Calculations on cobalt substituting for chromium (next to 12 Cr and 2 P) in Cr3P in I-4, #82 (8.33% Co) with GGA-PBE (remark: doubtful) yield a volumetric strain based on volume per atom of -0.729 %.

With r²SCAN, we obtain for chlorine substituting for fluorine in Rb2SiF6 in Fm-3m, #225 (1 in 24) a volumetric strain based on volume per atom of 3.385 %.

Calculations on zirconium substituting for yttrium in elpasolite YNaRb2F6 (1 in 4) with r²SCAN (remark: doubtful) yield a volumetric strain based on volume per atom of -0.758 %.

Calculations on W substituting for Nb (site 5 of 8) in Nb2CN in Pm (1 in 16) with r²SCAN yield a volumetric strain based on volume per atom of -0.547 %.